First-principles data

crystal & method & E_step − E_terrace (adatom at the lower step edge) [eV] \\
\hline
single rhodium adatom at an A-type step, with its square microfacet, on Ni(111) & r2SCAN+rVV10 & -1.395 \\